gaseous ScCp2(SiH3), name: bis(cyclopentadienyl)(silyl)scandium | ωB97X-D3(BJ) | net Hirshfeld charge on the Sc atom 0.39 e | Hirshfeld group charge q(Cp) per ligand -0.04 e | net charge on the silyl ligand from Hirshfeld analysis -0.31 e
gaseous Sc(iPr)Cl2, name: dichloro(isopropyl)scandium | ωB97X-D3(BJ) | net Hirshfeld charge on the Sc atom 0.60 e | sum of Hirshfeld atomic charges over the isopropyl group -0.03 e | Hirshfeld charge on each Cl atom -0.28 e
gaseous ScCp2H, name: bis(cyclopentadienyl)hydridoscandium | ωB97X-D3(BJ) | net Hirshfeld charge on the Sc atom 0.40 e | Hirshfeld group charge q(Cp) per ligand -0.08 e | Hirshfeld charge on the terminal H atom bonded to the central Sc -0.24 e